According to HSE06@PBE, the (10-10) surface of wurtzite AlN (P63mc) (16.1 Å film) has a VBM depth below vacuum of 6.5 eV. Experimentally, AlN (P63mc) has an ionisation energy of 9.5 eV (air-exposed epitaxial film, unchanged after sputter and anneal, synchrotron ARUPS).

At the DFT-HSE06 level, the (11-20) surface of CuGaSTe (R3m) (7.9 Å film) shows a calculated E_g^dir of 2.002 eV.